crystal  theory  minimum Cu–Cu separation [Å]
[1-10] Σ3 asymmetric tilt GB of face-centered cubic Cu, boundary plane (331)/(5 5 11)  r2SCAN meta-GGA  2.43